Computed values

clean Si(100)-p(2×2) surface with asymmetric dimers, Cl atom (bonded to Si; Cl-Si 2.08 Å; one of 4 alike) of intact adsorbed Si2Cl6, at a coverage of 0.85/nm²; HSE06 ΔSCF on r2SCAN+rVV10 geometries (remark: not checked against measurements; at best metastable, as a reacted form is lower); core-level Cl 2p3/2 binding-energy shift (relative to Cl bonded to Si in gaseous Si2Cl6) -2.20 eV
amorphous Al2O3 surface with an OH density of 7.2 nm⁻², reaction O-H* + MoCp2H2 → O-MoH2(C5H5)* + CpH (MoCp2H2 = bis(cyclopentadienyl)dihydridomolybdenum) at a full inhibitor layer of acetic acid (bound by AcOH + OH* → C2H3O2* + H2O; 5.4 per nm²), less one molecule per cell,, slab cell with a surface area of 1.11 nm²; rev-vdW-DF2//r2SCAN+rVV10 (remark: not checked against measurements; a higher saddle may lie on the way; an unconfirmed saddle; one patch of a glass that a learned potential made; the reference layer relaxed to a lower form; the slab has a lower form); transition-state energy (relative to the separated reactants) 3.30 eV; activation barrier (from the adsorbed state) 3.98 eV; shift of the transition-state energy by the inhibitor (inhibited less uninhibited surface, each at its best site) 2.66 eV
SiMe2(NMe2)2 adsorbed on a free sheet of graphene, 0.77 intact molecules per nm²; r2SCAN+rVV10; net Bader charge on the adsorbate 0.00 e; work function change on adsorption -0.09 eV
Te-substitutional C in freestanding ML 2H-MoTe2; HSE (remark: the defect holds the carrier little better than the perfect sheet does; such values missed their lab check); transition level above valence band (-1/-2) 1.82 eV; transition level below conduction band (-1/-2) -0.25 eV; transition level relative to the vacuum level (-1/-2) -3.40 eV
adlayer of atomic Al on Al-terminated γ-TiAl(110), lateral cell area: 1.37 nm²; rev-vdW-DF2; work function (0.7 per nm²) 4.38 eV; mean Bader charge per adsorbate (0.7 per nm²) -0.16 e; work function (8.8 per nm²) 4.71 eV; mean Bader charge per adsorbate (8.8 per nm²) -0.04 e; work function (11.0 per nm²) 4.32 eV; mean Bader charge per adsorbate (11.0 per nm²) 0.04 e
gas-phase dissociative ionization e⁻ + TiEtCl3 → TiEtCl2⁺ + Cl + 2 e⁻; ωB97M-V//ωB97X-D3(BJ) (remark: not checked against measurements); thermochemical threshold energy at 0 K 11.80 eV
zinc-blende SiGe, V_Si center, ordered compound, not a random alloy, M_tot(q = +1) = 1 μB, M_tot(q = 0) = 0 μB; HSE06 + one-dimensional multiphonon theory (remark: the spin is unsure; a lower electronic state was found; near or past the s-wave limit, so it only shows fast capture; such values missed their lab check badly, and real capture can be far faster); direct multiphonon capture cross-section at 300 K (hole capture at charge 0) 3.1e-14 cm²; direct multiphonon capture cross-section at 150 K (hole capture at charge 0) 3.1e-14 cm²; direct multiphonon capture cross-section at 450 K (hole capture at charge 0) 2.7e-14 cm²; direct multiphonon capture coefficient at 300 K (hole capture at charge 0) 5.4e-07 cm³/s; activation energy of the capture cross-section near 300 K (hole capture at charge 0) -0.01 eV
solution-phase reaction Si(OH)(CH3)(OSiH3)2 + H2O → CH4 + Si(OH)2(OSiH3)2 (solvent: water), un-ionized molecules at 1 M in pure water, without explicit solvation; ωB97M-V/C-PCM//B3LYP-D4 (remark: checked against only a few measurements); Gibbs energy of reaction at 25 °C -104.9 kJ/mol
fluorinated β-Ga2O3(010), with 11.6 F per nm², ligand transfer F* + SiHCl(CH3)2 → Cl* + SiHF(CH3)2, which hands Cl to a top Ga atom (originally bonded to 3 F and 2 O), 1.37 nm² cell; HSE06-D3(BJ)//r2SCAN+rVV10 (remark: not checked against measurements; the ligand ends on another atom; the surface is metastable, as it has a lower form); reaction energy (from the separated reactants to the separated products) -0.74 eV
CdTe (F-43m), slip by 1/2[1-10] on (111), in the shuffle set, with 2×10²⁰ free holes per cm³; LDA on r2SCAN geometries (remark: not checked against measurements); unstable stacking fault energy (also relaxed sideways) 409 mJ/m²
180° wall between polar domains on the (21-30) plane of wurtzite InN, IDB* inversion domain boundary, kinks every 2½ unit cells, wall step by motion of these kinks, biaxial strain of +2% normal to the c axis; HSE06 on r2SCAN+rVV10 geometries (remark: not checked against measurements); wall energy 204 mJ/m²; barrier for the whole wall to move one step 109.9 mJ/m²
a-Ga-Zn-O (cation ratio Ga:Zn = 1:1), Ga atom (bonded to 4 O; 3.54 Å from the defect) at interstitial H (charge +1; as a hydroxyl; nearest metals Ga at 2.4 Å, Ga at 2.5 Å, Ga at 2.5 Å, Zn at 2.6 Å and Zn at 2.7 Å); HSE06 on r2SCAN geometries (remark: such values missed their lab check; a learned potential made the glass); quadrupole coupling C_Q of ⁷¹Ga -11.7 MHz
gas-phase negative ion formation via e⁻ + AlH3 → AlH2 + H⁻; r2SCAN-D4//ωB97X-D3(BJ) (remark: not checked against measurements); thermochemical threshold energy at 0 K 2.73 eV
an O vacancy near the interface of amorphous Al2O3 on amorphous InGa3Zn2O8, 2.8 Å into the amorphous InGa3Zn2O8 from interface 2, at a site bonded to 3 Ga + 1 Zn; r²SCAN (remark: one site in one model; a metastable level in HSE06; the glass itself may hold the carrier; the same calculation in HSE06 missed its lab check); transition level above valence band of amorphous InGa3Zn2O8 (+1/0) 1.61 eV
dissociation of adsorbed Ru(cyclo[CH2CHCHCHCHCH])(C6H6) into Ru(C6H6)* and cyclo[CH2CHCHCHCHCH]* on Ru(10-15); RPBE//rev-vdW-DF2 (remark: this method puts whole depositions too far uphill); reaction energy (each species adsorbed separately) -0.80 eV
β-Si3N4 (P63/m), Os_Si center, charge 0, atom: N with 2 Si at 1.71 to 1.73 Å and 1 Os at 1.86 Å, 1.9 Å from the defect; PBEsol ΔSCF on r2SCAN geometries (remark: such values missed their lab check); core-level N 1s binding-energy shift (relative to the same site in the perfect crystal) 0.26 eV; core-level N 1s binding-energy shift (relative to the mean over N's sites in the perfect crystal) -0.03 eV